Computed values

Crystal & Symmetry & Method & Result \\
\hline
Fe2Nd2O3Se2 & I4/mmm, tetragonal & r2SCAN meta-GGA & Vzz(Fe) 8.09 ×10²¹ V/m²; EFG asymmetry (Fe) 0.36; Vzz(Se) -3.39 ×10²¹ V/m²; EFG asymmetry (Se) 0.00 \\
CuLaBaS3 & Pnma, orthorhombic & r2SCAN+rVV10 & Vzz(Ba) 7.40 ×10²¹ V/m²; EFG asymmetry (Ba) 0.18; magnitude of the Ba quadrupole coupling constant 42.2 MHz; highest Ba NQR frequency 21.2 MHz; Vzz(La) -4.20 ×10²¹ V/m²; EFG asymmetry (La) 1 \\